According to PBEsol, the (110) surface of Ba2SrCa (P4mm) (13.5 Å film) has a D(E) averaged from about 0.2 eV below to about 0.2 eV above E_F of 1.447 states/eV per atom.

At the vdW-DF-cx level, the (010) surface of KTlCdSnTe₄ (I222, orthorhombic) (d_slab = 16.8 Å) (remark: doubtful: it includes the strain energy of another functional's geometry) shows a surface energy γ of 0.3 J/m2.

At the r²SCAN+D3(BJ) level, the (010) surface of V-Cu compound V₃Cu (Cmmm, orthorhombic) (d_slab = 7.8 Å) shows a work function of 4.5 eV.

According to LDA, N substituting for O (site 2 of 8) in SnGeSi2O8 (Pm) (12.5% N) has a calculated energy separation between the highest filled and lowest empty states of 0.109 eV.